- wurtzite AlN (P63mc), Ge on Al's site next to Li on Al's site, charge -1, atom: Ge with 4 N at 1.82 to 1.90 Å, part of the defect: PBEsol ΔSCF on r²SCAN geometries (remark: such values missed their lab check) Ge 2p BE shift referenced to the germanium-on-aluminum defect with charge +1 -1.14 eV
- alpha-aluminum(III) oxide, Y(Al)–Ge(Al) center, charge -1, atom: Ge with 6 O at 2.06 to 2.32 Å, part of the defect: PBEsol ΔSCF on r²SCAN geometries (remark: such values missed their lab check) Ge 2p BE shift referenced to the germanium-on-aluminum defect with charge +1 -2.86 eV
- GeO₂/Ge(001) stack, Ge atom (bonded to 1 O at 1.76 Å and 3 Ge at 2.52 to 2.67 Å; 1.4 Å from the defect's centre; 1.4 Å into the Ge from the interface) at an O vacancy (charge 0; 0.9 Å into the Ge from the interface) in a stack: PBEsol ΔSCF on HSE06 geometries (remark: atoms' shifts narrowly missed their lab check; one small model of the interface) ΔE_B(Ge 2p) referenced to the mean E_B inside the Ge without the defect 0.41 eV, Ge 2p ΔBE (initial-state part, ref. mean BE inside the Ge without the defect) 0.19 eV, final-state relaxation part of the Ge 2p chemical shift vs. the average line inside defect-free germanium 0.22 eV
- SiO₂/strained-Si₀.₇₅Ge₀.₂₅(001) (in-plane lattice constant of Si), Ge atom (bonded to 4 Si at 2.41 to 2.70 Å; 2.1 Å from the defect's centre; 7.4 Å into the Si0.75Ge0.25 from the interface) at a Ge vacancy (charge -2; 6.3 Å into the Si0.75Ge0.25 from the interface) in a stack: HSE06 ΔSCF (remark: atoms' shifts narrowly missed their lab check; one small model of the interface; the alloy is an ordered stand-in) Ge 2p binding energy shift referenced to the average in the interior of defect-free Si₀.₇₅Ge₀.₂₅ -1.10 eV
- C (Fd-3m), Ge on C's site next to N on C's site, charge +1, atom: Ge with 3 C at 1.76 Å and 1 N at 1.79 Å, part of the defect: PBEsol ΔSCF on r²SCAN geometries (remark: such values missed their lab check; one k-point can split like atoms by about 0.3 eV) Ge 2p BE shift referenced to the germanium-on-carbon defect with charge 0 1.71 eV
- Al₂O₃/Ge(001) stack, Ge atom (bonded to 1 N at 1.92 Å and 3 Ge at 2.43 to 2.54 Å; bonded to the added N; 1.9 Å into the Ge from the interface) at a Ge dangling bond (backed by three Ge) with N in place of the Ge (charge 0; 1.1 Å into the Ge from the interface) in a stack: PBEsol ΔSCF on HSE06 geometries (remark: atoms' shifts narrowly missed their lab check; one small model of the interface) Ge 2p core-level shift relative to the same atom in the defect-free structure 0.38 eV, contribution of initial-state effects to the germanium 2p XPS shift compared with the same atom without the defect 0.36 eV, ΔE_B^final(Ge 2p), screening term only, vs. the same atom without the defect 0.02 eV
- HfO₂/SiO₂ on s-Si₀.₇₅Ge₀.₂₅(001) (pseudomorphic to Si), Ge atom (bonded to 3 Si at 2.40 to 2.48 Å; 2.0 Å from the defect's centre; 7.4 Å into the Si0.75Ge0.25 from the Si0.75Ge0.25/SiO2 interface at the channel's lower face) at a Si vacancy (charge -1; spin moment 1 μB; 7.3 Å into the Si0.75Ge0.25 from the Si0.75Ge0.25/SiO2 interface at the channel's upper face) in a stack: r²SCAN ΔSCF on HSE06 geometries (remark: atoms' shifts narrowly missed their lab check; one small model of the interface; the alloy is an ordered stand-in; the mean of any spin-split line) Ge 2p binding energy shift referenced to the average in the interior of defect-free Si₀.₇₅Ge₀.₂₅ -0.99 eV